Calculated properties

Within r2SCAN+rVV10, CuTeSeCl in P2_1/c is found to have a volume of 25.0 Å³ per atom.